{"compound": "Cu at the (11-21)[1-100] symmetric tilt grain boundary in hcp Ru", "system": "substituting for Ru, 4.77 solute atoms per nm²", "method": "r2SCAN meta-GGA", "shortest Cu-Ru distance [Å]": 2.47, "Bader charge of the Cu solute [e]": 0.07, "expansion normal to the boundary, relative to the clean one [Å]": -0.07}